Crystal; Symmetry; Theory; Theoretical gap between filled and empty bands at the mesh's k-points, which can be wider than the band gap (0 if under 0.1 eV) [eV]
Sr₅Ni₂BiO₁₀; I4/mmm; PBE+U; 0.00